Compound; Symmetry; System; Method; Seebeck coefficient at 300 K and a carrier concentration of 1e+18 cm⁻³ [μV K⁻¹]; Seebeck coefficient at 300 K and a carrier concentration of 1e+19 cm⁻³ [μV K⁻¹]; Seebeck coefficient at 300 K and a carrier concentration of 1e+20 cm⁻³ [μV K⁻¹]; Seebeck coefficient at 300 K and a carrier concentration of 1e+21 cm⁻³ [μV K⁻¹]
HgMoO4 (mercuric molybdate); C2/c; p-type transport; HSE06 + spin-orbit coupling; 611; 414; 226; 82